DFT results

According to DFT-HSE06, Al on Si's site in alpha-quartz SiO2 in P3221 (charge 0, spin 1/2, about C1 symmetry, nucleus: Si with 4 O at 1.60 to 1.62 Å, 3.99 Å from the atom with the most spin) (remark: HSE06, which gave the structure, may spread the hole too far; the isotropic part lacks core polarization) has a ²⁹Si A-tensor principal component of least magnitude of 5.66 MHz, an intermediate-magnitude principal value of the ²⁹Si hyperfine tensor of 7.47 MHz and a silicon-29 hyperfine interaction along the principal axis of strongest coupling of 7.73 MHz.
According to DFT-HSE06, the O(i)–Cl(C) complex in 4H-carborundum (4H polytype, charge 0, spin 1/2, on the quasi-cubic site of C, about Cs symmetry, nucleus: Si with 3 C at 1.85 Å, 1 Cl at 2.21 Å and 2 Si at 2.59 Å, with the most spin) (remark: the isotropic part lacks core polarization) has a ²⁹Si A-tensor principal component of least magnitude of -131 MHz, an intermediate-magnitude principal value of the ²⁹Si hyperfine tensor of -131 MHz and a silicon-29 hyperfine interaction along the principal axis of strongest coupling of -269 MHz.
According to DFT-HSE06, the H(i)–Pd(Si) complex in diamond cubic elemental silicon (charge 0, spin 1/2, about C1 symmetry, nucleus: Si with 4 Si at 2.35 to 2.37 Å, 5.89 Å from the atom with the most spin) (remark: the isotropic part lacks core polarization) has a ²⁹Si A-tensor principal component of least magnitude of -16.2 MHz, an intermediate-magnitude principal value of the ²⁹Si hyperfine tensor of -16.8 MHz and a silicon-29 hyperfine interaction along the principal axis of strongest coupling of -27.3 MHz.
According to DFT-HSE06, the V(O)–V(O) complex in hafnium orthosilicate in I41/amd (charge +1, spin 1/2, about C2v symmetry, nucleus: Si with 4 O at 1.62 to 1.65 Å, 5.43 Å from the atom with the most spin, mean of 2 alike) (remark: the isotropic part lacks core polarization) has a ²⁹Si A-tensor principal component of least magnitude of -10.9 MHz, an intermediate-magnitude principal value of the ²⁹Si hyperfine tensor of -11.0 MHz and a silicon-29 hyperfine interaction along the principal axis of strongest coupling of -12.4 MHz.
At the DFT-HSE06 level, N on O's site next to a vacancy of O in Si2N2O in Cmc21 (charge 0, spin 1/2, about Cs symmetry, nucleus: Si with 3 N at 1.75 to 1.77 Å, 3.02 Å from the atom with the most spin, mean of 2 alike) (remark: the isotropic part lacks core polarization) shows a ²⁹Si A-tensor principal component of least magnitude of 1.42 MHz, an intermediate-magnitude principal value of the ²⁹Si hyperfine tensor of 2.76 MHz and a silicon-29 hyperfine interaction along the principal axis of strongest coupling of 3.09 MHz.
According to DFT-HSE06, the O(i)–Si(N) complex in beta-trisilicon tetranitride (charge 0, spin 1/2, on the N site with 3 Si at a mean 1.74 Å, about C1 symmetry, nucleus: Si with 1 N at 2.07 Å and 1 Si at 2.27 Å, part of the defect and with the most spin) (remark: this charge is never the stable one; the isotropic part lacks core polarization) has a ²⁹Si A-tensor principal component of least magnitude of 99.5 MHz, an intermediate-magnitude principal value of the ²⁹Si hyperfine tensor of 110 MHz and a silicon-29 hyperfine interaction along the principal axis of strongest coupling of -152 MHz.
At the DFT-HSE06 level, P on Ge's site next to a vacancy of Si in zinc-blende SiGe in F-43m (an ordered alloy, charge -2, spin 1/2, about Cs symmetry, nucleus: Si with 4 Ge at 2.40 to 2.42 Å, 6.32 Å from the atom with the most spin, mean of 2 alike) (remark: the isotropic part lacks core polarization) shows a ²⁹Si A-tensor principal component of least magnitude of -9.66 MHz, an intermediate-magnitude principal value of the ²⁹Si hyperfine tensor of -9.99 MHz and a silicon-29 hyperfine interaction along the principal axis of strongest coupling of -16.9 MHz.